First-principles data

At the HSE06 level, Al-site Si next to Al-site Si in θ-alumina (charge +1, spin 1/2, on the Al site with 4 O at a mean 1.77 Å and the Al site with 4 O at a mean 1.77 Å, about Cs symmetry, nucleus: O with 1 Si at 1.71 Å and 3 Al at 2.00 to 2.06 Å, 1.71 Å from the atom with the most spin, mean of 2 alike) (remark: this charge is never the stable one) shows a Fermi contact hyperfine coupling a_iso of ¹⁷O of -64.8 MHz, a uniaxial hyperfine constant b of the oxygen-17 nucleus (A∥ = a + 2b) of -7.29 MHz, an oxygen-17 quadrupole coupling constant (QCC) of -3.40 MHz, an asymmetry parameter of the electric-field-gradient (EFG) tensor of 0.34, a local spin population from Voronoi analysis of 0.056 electrons and a s-orbital spin population in the atom's PAW sphere of 0.007 electrons.